formula, space group, theory, result
orthorhombic Cs4SeF2, Cmcm, r²SCAN+rVV10, CBM effective mass 0.44 m_0
monoclinic Y5SeS4, C2/m, r²SCAN, average Bader volume of Y 15.5 Å³; average Bader volume of Se 30.4 Å³; average Bader volume of S 27.2 Å³